Simulation summary

With r²SCAN+rVV10, we obtain for Ba2CdSb2(130) (Cmc21) an E_vac − E_VBM of 3.32 eV.
With G0W0 with spin-orbit coupling, we obtain for Zr3WN6 (Cmc21) a calculated band-gap energy of 2.55 eV.
With r2SCAN, we obtain for GaZr3N2(10-11) (P63/mmc) a surface energy γ of 1.79 J/m².
With r2SCAN, we obtain for MgIrO4 (Cmmm) a formation energy per atom of -1.47 eV atom⁻¹.